1. NbW3 (Pmm2): SevenNet-0 (machine-learned potential) G_VRH 74.58 GPa, Hill-averaged Young's modulus 206.0 GPa, Poisson's ratio (Voigt–Reuss–Hill average) 0.381, polycrystalline longitudinal sound velocity 4.934 km/s, isotropic aggregate V_S 2.163 km/s, Debye temperature from elastic constants 284.0 K
2. Ni2Pt2V (C2/m): SevenNet-0 (machine-learned potential) (remark: doubtful: it relaxed to a cell whose proportions differ from the given one's by over 8%) G_VRH 46.10 GPa, Hill-averaged Young's modulus 128.9 GPa, Poisson's ratio (Voigt–Reuss–Hill average) 0.398, polycrystalline longitudinal sound velocity 4.363 km/s, isotropic aggregate V_S 1.797 km/s, Debye temperature from elastic constants 257.5 K